When the surface reaction CF3C(O)CC(O)O_ads → CF2C(O)CC(O)O_ads + F_ads on single-crystal Cu(111) is calculated with RPBE//rev-vdW-DF2, the activation energy from the adsorbed reactant is 1.04 eV.
We ran r2SCAN+rVV10//rev-vdW-DF2 on SiHF2* ⟶ SiHF* + F* at the Ni-terminated (100) facet of δ-phase Ni2Si (lattice constants b < a < c) (remark: the same calculation in rev-vdW-DF2 missed its lab check) and found that its activation energy from the adsorbed reactant is 1.05 eV.
We ran RPBE//rev-vdW-DF2 on the reaction CHC* → CH* + C* on Si-terminated TiSi(210) (axes b < c < a) (remark: the surface itself rearranges) and found that its activation energy from the adsorbed reactant is 1.21 eV.
We ran optB88-vdW//rev-vdW-DF2 on the reaction C2H2* → 2 CH* on Mo/Si-terminated tetragonal MoSi2(110) (remark: the same calculation in rev-vdW-DF2 missed its lab check) and found that its activation energy from the adsorbed reactant is 1.66 eV and its saddle-point energy with respect to the gaseous reactant is -1.37 eV.
When the reaction Ru(tmm)(CO)* → Ru(CO)* + tmm* on Al-terminated RuAl(100) (tmm: trimethylenemethane) is calculated with r2SCAN+rVV10//rev-vdW-DF2 (remark: the same calculation in rev-vdW-DF2 missed its lab check; DFT didn't follow the whole path; an earlier saddle may be higher), the activation energy from the adsorbed reactant is 1.18 eV.
When the reaction Ti(CH3NCH2)(N(CH3)2)* → Ti(N(CH3)2)* + CH3NCH2* on Si-terminated C49-TiSi2(021) (axes a < c < b) is calculated with rev-vdW-DF2 (remark: this method missed its lab check), the activation energy from the adsorbed reactant is 0.92 eV.
When the reaction Ru(CH2CHCHCH2)(PhEt)* → Ru(CH2CHCHCH)(PhEt)* + H* on Ru(0001) precovered with 1.3 PhEt per nm² (1.59 nm² cell, PhEt: ethylbenzene) is calculated with r2SCAN+rVV10//rev-vdW-DF2 (remark: the same calculation in rev-vdW-DF2 missed its lab check on clean surfaces' barriers), the activation energy from the adsorbed reactant is 0.22 eV, the saddle-point energy with respect to the gaseous reactant is -2.80 eV and the ETS(covered) − ETS(clean), both relative to the gas phase is 0.68 eV.
We ran RPBE//rev-vdW-DF2 on the dissociation of adsorbed CH3N(CH3)CCH2 into adsorbed CH3N(CH3)CCH and H on the Al/Ni-terminated NiAl(110) surface and found that its activation energy from the adsorbed reactant is 0.69 eV.